DFT results

SevenNet-0 (machine-learned potential) predicts that NbMoAl6 (space group P4/mmm) (-4.5% uniaxial strain along [001]) has an elastic strain energy of 13.78 meV atom⁻¹ and an applied uniaxial stress (σ > 0 for tension) of -6.715 GPa.